Simulation summary

Q: What does r2SCAN give for rock-salt RbBr in Fm-3m?
A: The magnetic moment per atom is 0.00 μB/atom.

Task: estimate the r2SCAN result for the (331) face of cubic pyrochlore Nb2Ca2O7 (remark: may be polar).
Answer: surface formation energy 1.36 J m-2

Task: estimate the r2SCAN result for MgZr2Ga2 in P4/mbm.
Answer: ρ_calc 5.96 g/cm3, formation energy ΔE_cp relative to the most competing phases 8 meV/atom, cohesive energy (E_coh) 4.33 eV per atom and Fermi-level density of states 0.32 per eV per atom

Task: estimate the r2SCAN result for AlCr3C2 in P6_3/mmc (remark: the magnetic order is undecided).
Answer: maximum local moment m_max 1.80 μ_B, saturation magnetization 0.41 T, abs(P(E_F)) 8 % and energy by which FM order is favored over the best competing order -31 meV per magnetic atom

Task: estimate the r2SCAN result for AuYSi in P6_3/mmc.
Answer: magnetic moment per atom 0.00 μB/atom

Task: estimate the r2SCAN result for SnCu2Y2 in P4/mbm.
Answer: G-modulus 37 GPa and tensile modulus 96 GPa

Task: estimate the HSE06 result for Ca3BO3P in P6_3/mmc.
Answer: calculated VBM–CBM gap 3.30 eV

Q: What does r2SCAN give for the (101) face of Sn2Mn in I4/mcm?
A: The E_vac − E_F is 4.16 eV.